DFT results

ThRu3 (Cmcm, No. 63) was studied in GGA-PBEsol, where its elastic shear modulus equals 60 GPa and its E-modulus equals 162 GPa.
Cr2WO6 (P-31m, No. 162) was studied in r2SCAN meta-GGA, where its elastic shear modulus equals 147 GPa and its E-modulus equals 371 GPa.
LaZr2N4 (Fd-3m) was studied in r2SCAN meta-GGA, where its elastic shear modulus equals 47 GPa and its E-modulus equals 128 GPa.
Hf3Cd2B4 (P-3m1, No. 164) was studied in r2SCAN meta-GGA, where its elastic shear modulus equals 77 GPa and its E-modulus equals 196 GPa.